DFT results

tetragonal ScPt2Ga in P4/mmm, #123 by vdW-DF-cx => volume per atom 16.2 Å³/atom
cubic MgMo5Se8 in F-43m, #216 by MACE-MPA-0 (machine-learned potential) => volume per atom 21.7 Å³/atom
tetragonal Au5Zn3 in P4/mmm, #123 by DFT (r2SCAN) => volume per atom 16.1 Å³/atom
orthorhombic ordered ZrSi1.5Ge0.5 in Amm2, #38 by PET-OMAD-S (machine-learned potential) => volume per atom 16.7 Å³/atom